Simulation summary

## Mg2Cd2Te3Se (C2)
r²SCAN+rVV10 results
density: 4.75 g/cm^3
decomposition energy (negative if stable): 42 meV/atom
cohesive energy (E_coh): 2.91 eV atom⁻¹

## tetragonal MoTa2 (I4/mmm)
r²SCAN+rVV10 results
density: 14.94 g/cm^3
decomposition energy (negative if stable): -2 meV/atom
cohesive energy (E_coh): 7.72 eV atom⁻¹
N(E_F): 0.91 per eV per atom

## β-Au7Ga2
r²SCAN results
density: 16.32 g/cm^3
decomposition energy (negative if stable): 27 meV/atom
cohesive energy (E_coh): 3.37 eV atom⁻¹
N(E_F): 0.23 per eV per atom

## rhombohedral C2ThZr (R-3m), spin-restricted
r²SCAN results
density: 8.97 g/cm^3
cohesive energy (E_coh): 7.29 eV atom⁻¹
N(E_F): 0.155 per eV per atom